First-principles data

YScIr₂ in Fm3̄m; r2SCAN; ΔEf: -0.93 eV atom⁻¹
Rb₂Sc₂NpTe₆ in C2/m; r2SCAN+rVV10; ΔEf: -1.37 eV atom⁻¹
Sr2NiPd4Ge3 in P-4m2; r2SCAN; ΔEf: -0.59 eV atom⁻¹
YPdGa in Pnma; r2SCAN; ΔEf: -0.94 eV atom⁻¹
LaPu₂O₆ in Immm; r2SCAN; ΔEf: -3.46 eV atom⁻¹
Nb₅P₄ in I4/m; r2SCAN; ΔEf: -0.87 eV atom⁻¹
MgRhIn₂ in Cmcm; r2SCAN; ΔEf: -0.40 eV atom⁻¹
Li₂CoIn₈ in P4/mmm; r2SCAN; ΔEf: -0.13 eV atom⁻¹
CsRbPbCl₄ in I4mm; r2SCAN+rVV10; ΔEf: -1.91 eV atom⁻¹
Li₂US₄ in Imma; r2SCAN; ΔEf: -1.38 eV atom⁻¹
Cs₃La₂BiTe₆ in C2/m; r2SCAN+rVV10; ΔEf: -1.41 eV atom⁻¹
Cs₄HF₃ in Pm3̄m; r2SCAN+rVV10; ΔEf: -2.26 eV atom⁻¹
Ni₇IrPt₄ in P3̄m1; r2SCAN; ΔEf: -0.04 eV atom⁻¹
Ca₂InBiAs in P2₁/m; r2SCAN+rVV10; ΔEf: -0.92 eV atom⁻¹
PbCd4Te5 in Imm2; r2SCAN+rVV10; ΔEf: -0.43 eV atom⁻¹
La₂Cu₂Zn in C2/c; r2SCAN; ΔEf: -0.20 eV atom⁻¹